Compound & Space group & System & Theory & Remark & Result \\
\hline
BiSbSeTe$_{2}$ & - & neutral tellurium-site vacancy (next to 2 Bi and 1 Sb) in a sheet, 20-atom host supercell & PW91 & doubtful & ionization potential 4.93 eV \\
CsRbF$_{2}$ & R-3m & (11-20) face, 8.4-Å-thick slab & HSE06@PBE & - & calculated smallest direct gap 6.200 eV \\